First-principles data

[r2SCAN+rVV10] pristine monoclinic HfO2(001), surface Hf atom (bonded to 6 O, and to Cl of the adsorbate; 1.2 Å below the adsorbate-free surface's top heavy atom; one of 2 alike) beside reacted BCl3 (split into BCl2 (on Hf and O) and Cl (on Hf)), 0.95 nm⁻² coverage (remark: the surface is metastable, as it has a lower form; other products may be lower): shortest Hf–O bond length = 1.95 Å, d_max(Hf–O) = 2.24 Å, d(Hf–Cl_ads) = 3.08 Å